{"compound": "Ta3Rh5", "space_group": "Cmmm", "system": "-0.8% biaxial strain in the (001) plane", "method": "MACE-MPA-0 (machine-learned potential)", "frequency of the lowest Γ-point optical mode (negative values denote imaginary frequencies) [cm⁻¹]": 78.83}